{"formula": "ScAuAg", "sg": "P4/mmm, tetragonal", "case": "(110) slab, 9.9 Å thick", "xc": "HSE12s", "vacuum work function [eV]": 4.09}
{"formula": "W3MoC4", "sg": "P-6m2", "case": "(11-20) surface, 5.8 Å film", "xc": "rev-vdW-DF2", "mean density of states in a window of roughly ±0.2 eV centred on EF [states/eV per atom]": 0.579}
{"formula": "NbRh", "sg": "P2/m", "case": "Pt substituting for Rh (site 2 of 2), 1 in 12", "xc": "r2SCAN", "mean density of states in a window of roughly ±0.4 eV centred on EF [states/eV per atom]": 0.899}
{"formula": "RuRhAl12", "sg": "Amm2, orthorhombic", "case": "neutral interstitial B atom (B(i)), 28-atom supercell", "xc": "r²SCAN+SOC", "mean density of states in a window of roughly ±0.4 eV centred on EF [states/eV per atom]": 0.297}
{"formula": "SrAgTaS4", "sg": "P2_1/m, monoclinic", "case": "(001) slab, 7.7 Å thick", "xc": "WC", "remark": "doubtful: it includes the strain energy of another functional's geometry", "surface energy σ [J/m²]": 0.34}
{"formula": "AgNCO", "sg": "P21/m", "case": "Ga substituting for Ag, 1 in 8", "xc": "PBEsol0", "calculated width of the largest electronic gap close to EF [eV]": 4.692, "calculated highest occupied to lowest unoccupied eigenvalue gap [eV]": 4.692}
{"formula": "HfTaNbWC4", "sg": "Cm", "xc": "r2SCAN", "mass density [g/cm³]": 12.66, "mean NN distance [Å]": 2.210, "a [Å]": 10.50, "unit cell dimension b [Å]": 3.165, "unit-cell parameter c [Å]": 5.486, "∠(a, c) of the conventional cell [degrees]": 100.1}
{"formula": "KSb", "sg": "P2_1/c, monoclinic", "case": "Sr replacing K (Sr(K)) (next to 2 K and 7 Sb), sublattice concentration 1/16", "xc": "SCAN", "remark": "doubtful: it includes the strain energy of another functional's geometry", "substitutional energy [eV]": -0.17}
{"formula": "Sc2Ni2In", "sg": "P4/mbm", "case": "(100) surface, 3.5 Å film", "xc": "PBEsol", "vacuum work function [eV]": 3.20}
{"formula": "Y2ZrC3", "sg": "C2/m, monoclinic", "xc": "PET-MAD-S 1.6 (machine-learned potential)", "cell volume per atom [Å^3/atom]": 15.4}
{"formula": "V11Fe", "sg": "Immm, orthorhombic", "case": "(001) slab, 18.6 Å thick", "xc": "PBEsol", "mean density of states in a window of roughly ±0.2 eV centred on EF [states/eV per atom]": 1.321}
{"formula": "TiNbZn4", "sg": "F-43m", "case": "Cu substituting for Zn, 1 in 16", "xc": "r2SCAN", "spin polarisation near the Fermi level [%]": -26.25, "net spin magnetisation per cell [Bohr magnetons]": 6.921, "largest local magnetic moment (spin contribution) [Bohr magnetons]": 1.086}